Calculated properties

* CaCuGaGe2 in I-4m2, No. 119: r2SCAN ρ 5.65 g/cm³